C (Fd-3m, #227), Na_C, 0 charge state, S = 3/2, nearly tetrahedral (Td) symmetry by DD-PBE0 on HSE06 geometries (remark: such values missed their lab check; not corrected for spin contamination; values under 150 MHz may be the supercell's) → axial ZFS DSS from the spin-spin interaction alone 0.00 MHz, spin-spin ZFS parameter abs(ESS) 0.00 MHz